{"formula": "Pb2CuRbCl6", "sg": "P4/mmm", "xc": "DFT-LDA", "calculated smallest direct gap [eV]": 1.006}
{"formula": "SnGeSi2O8", "sg": "Pm", "xc": "HSE06@PBE", "calculated smallest direct gap [eV]": 4.203}